Calculations on BNi6Si2 [P-62m, hexagonal] with a learned potential, harmonic, on a structure that the potential relaxed and DFT didn't yield a frequency of the softest zone-centre optic mode with a machine-learning interatomic potential (negative when imaginary) of 158 cm-1, a MLIP highest zone-center phonon frequency without the non-analytical correction of 584 cm-1, a lowest cell-doubling zone-boundary phonon frequency (MLIP, imaginary modes shown as negative) of 20 cm-1, a most negative phonon frequency (MLIP, 0 if no imaginary modes) of 0 cm-1, a highest phonon frequency from a machine-learned interatomic potential of 647 cm-1 and an average vibrational frequency calculated with a machine-learned force field of 259 cm-1.